Computed values

compound  system  functional  remark  mean bulk-based ionization potential (IP) of the top and bottom surfaces [eV]
freestanding HfO2 membrane with (001) faces and 2 cation layers, derived from the monoclinic P21/c polymorph  2 H2O adsorbed on each surface per 26 Å² cell  r2SCAN+rVV10  the same calculation in HSE06 missed its lab check; sensitive to the arrangement of H; the k-mesh can miss a band edge  6.30